otherwise clean Si(001)-2×1, reaction PH* → P* + H* (decomposition of an adsorbed fragment; the group's H moves to a surface Si atom that is two bonds from its site) bridging the two atoms of one dimer (Si and Si), 2.36 nm² cell | r2SCAN+rVV10 (remark: the path was followed in a higher electronic state) | H–Si distance for the bond formed in the reaction, in the product: 1.49 Å
otherwise clean Si0.5Ge0.5(001)-(2×1) strained to the Si lattice constant (−2.0%), reaction PH2* → PH* + H* (decomposition of an adsorbed fragment; the group's H moves to a surface Si atom that is two bonds from its site, and its P atom bonds to a surface Ge atom that is two bonds from its site) at the two atoms of one dimer (Si-PH2 and Si-H), periodic surface cell, 2.36 nm² | r2SCAN+rVV10 (remark: a state with two lone dangling bonds may have a lower, spin-polarized form; one random arrangement of the alloy; the reference surface relaxed to a lower form) | H–Si distance for the bond formed in the reaction, in the product: 1.49 Å | P–Ge distance for the bond formed in the reaction, in the product: 2.49 Å